DFT results

Calculations on the Ga–Ga complex (GaAs–GaAs) in GaAs (charge 0, spin 1, about Cs symmetry, nucleus: As with 4 Ga at 2.45 to 2.48 Å, 3.92 Å from the atom with the most spin, mean of 2 alike) with r2SCAN on HSE06 geometries (remark: the ground state is unsure) yield an arsenic-75 quadrupolar coupling constant CQ of 9.50 MHz and an atomic spin population (Voronoi partitioning) of 0.039 electrons.